LiAlGe [F-43m]
functional: PET-OMAD-S (machine-learned potential)
bulk modulus: 59 GPa

2H-silicon carbide [P6₃mc, hexagonal]
functional: GGA-PBEsol
bulk modulus: 223 GPa
experimental value: SiC (β (cubic), F-43m): bulk modulus = 224 GPa

periclase (magnesia), [001], [110] shear strain component = +1.12%
functional: GGA-PBEsol
bulk modulus: 157 GPa
experimental value: unstrained MgO (cubic, Fm-3m): bulk modulus = 160 GPa

Ta3VC4 [Cmmm]
functional: GGA-PBEsol
bulk modulus: 333 GPa